Calculated properties

When the 151Eu Mössbauer spectrum of C26H20Eu2N4O18 (P-1) is calculated with r²SCAN+rVV10, the Eu IS vs. EuF3 is 0.5 mm/s. When the 151Eu Mössbauer spectrum of Co4EuLiP4 (P4/mmm) is calculated with r²SCAN, the Eu IS vs. EuF3 is -8.4 mm/s, the Eu Mössbauer quadrupole coupling constant e²qQ is -5.03 mm/s, the Eu-site V_zz is -4.00 ×10²¹ V/m² and the EFG asymmetry parameter η at the Eu site is 0.00. We ran r²SCAN on the 151Eu Mössbauer spectrum of As2EuMn2 (P-3m1) and found that its Eu IS vs. EuF3 is -10.2 mm/s, its Eu Mössbauer quadrupole coupling constant e²qQ is -1.47 mm/s, its Eu-site V_zz is -1.17 ×10²¹ V/m² and its EFG asymmetry parameter η at the Eu site is 0.00. When the 151Eu Mössbauer spectrum of Bi2EuMn (I4/mmm) is calculated with r²SCAN+rVV10, the Eu IS vs. EuF3 is -11.1 mm/s, the Eu Mössbauer quadrupole coupling constant e²qQ is 1.25 mm/s, the Eu-site V_zz is 0.99 ×10²¹ V/m² and the EFG asymmetry parameter η at the Eu site is 0.10. When the 151Eu Mössbauer spectrum of SrEu2UO6 (P21/c) is calculated with r²SCAN, the Eu IS vs. EuF3 is -6.2 mm/s. We ran r²SCAN on the 151Eu Mössbauer spectrum of ClEuHO (P63mc) and found that its Eu IS vs. EuF3 is -13.2 mm/s, its Eu Mössbauer quadrupole coupling constant e²qQ is 19.02 mm/s, its Eu-site V_zz is 15.1 ×10²¹ V/m² and its EFG asymmetry parameter η at the Eu site is 0.00. When the 151Eu Mössbauer spectrum of EuAuP (P63/mmc) is calculated with r²SCAN, the Eu IS vs. EuF3 is -10.7 mm/s, the Eu Mössbauer quadrupole coupling constant e²qQ is -2.24 mm/s, the Eu-site V_zz is -1.78 ×10²¹ V/m² and the EFG asymmetry parameter η at the Eu site is 0.00. When the 151Eu Mössbauer spectrum of CsCl-type europium monoselenide is calculated with r²SCAN+rVV10, the Eu IS vs. EuF3 is -11.6 mm/s and the Eu Mössbauer quadrupole coupling constant e²qQ is 0.00 mm/s. When the 151Eu Mössbauer spectrum of Ag2Eu (Imma) is calculated with r²SCAN, the Eu IS vs. EuF3 is -8.2 mm/s, the Eu Mössbauer quadrupole coupling constant e²qQ is 3.52 mm/s, the Eu-site V_zz is 2.80 ×10²¹ V/m² and the EFG asymmetry parameter η at the Eu site is 0.86. When the 151Eu Mössbauer spectrum of EuNi9Si2 (I41/amd) is calculated with r²SCAN, the Eu IS vs. EuF3 is -3.4 mm/s, the Eu Mössbauer quadrupole coupling constant e²qQ is 2.49 mm/s, the Eu-site V_zz is 1.98 ×10²¹ V/m² and the EFG asymmetry parameter η at the Eu site is 0.00. When the 151Eu Mössbauer spectrum of EuSn(PO4)2 (C2/m) is calculated with r²SCAN, the Eu IS vs. EuF3 is -15.3 mm/s, the Eu Mössbauer quadrupole coupling constant e²qQ is -22.51 mm/s, the Eu-site V_zz is -17.9 ×10²¹ V/m² and the EFG asymmetry parameter η at the Eu site is 0.40. We ran r²SCAN on the 151Eu Mössbauer spectrum of EuH5Mn (Pnma) and found that its Eu IS vs. EuF3 is -9.6 mm/s, its Eu Mössbauer quadrupole coupling constant e²qQ is 6.06 mm/s, its Eu-site V_zz is 4.82 ×10²¹ V/m² and its EFG asymmetry parameter η at the Eu site is 0.29.